First-principles data

Formula & Symmetry & Theory & Remark & Excess enthalpy over a mechanical mixture of P-3m1 ZrTaSe2Te2 and P-3m1 ZrNbSe2Te2 [meV atom⁻¹] \\
\hline
Zr2TaNbSe4Te4 & C2/m & optB88-vdW & doubtful: it includes the strain energy of another functional's geometry & -0.739 \\